DFT results

LDA gives WTa2Pt [P4/mmm] a c13 of 249.7 GPa, a c33 of 349.6 GPa, a c44 of 114.6 GPa, a Poisson's ratio (Hill) of 0.357, a polycrystalline P-wave velocity of 4.553 km/s and a polycrystalline transverse sound velocity of 2.149 km/s.